| Crystal | Space group | Method | Remark | Result |
|---|---|---|---|---|
| SnF4(001) grown on BaZrO3(100) | - | r²SCAN+rVV10 with HSE06 band edges | - | barrier height for holes going from SnF4 to BaZrO3 -3.97 eV; barrier height for electrons going from BaZrO3 to SnF4 -3.11 eV |
| MgS(100) grown on MnTiO3(0001) | - | r²SCAN+rVV10 with HSE06 band edges | - | barrier height for holes going from MgS to MnTiO3 -0.0346 eV; barrier height for electrons going from MnTiO3 to MgS 0.444 eV |
| Sr in Al at 400 K | - | DFT-r2SCAN | - | Gibbs free energy of grain boundary segregation -1.80 eV; GB segregation energy at the energetically preferred site -2.55 eV; volume change per dissolved impurity atom 25.8 Å3 |
| Zr/Ge(110) | - | DFT-r2SCAN | - | interfacial energy per unit area (γ_int) -1.68 J/m^2 |
| FeNi(101)/MoP(10-11) interface | - | r²SCAN+rVV10 | - | work of separation 4.15 J/m^2; shortest distance across the interface 2.29 Å; contact potential difference V_CPD 0.686 eV |
| Ca4As2S | I-42d | derived from HSE06 and from an estimate of the branch point (r²SCAN+rVV10) | - | shifted charge neutrality level (CNL) above the VBM 0.752 eV |
| Fe(110)/MoO3(100) interface | - | r²SCAN+rVV10 | this method failed a lab check: work of separation | work of separation 2.04 J/m^2 |
| Tl(0001) bonded to tetragonal zirconia-type ZrO2(101) | - | r²SCAN+rVV10 | - | interfacial spacing d 2.60 Å |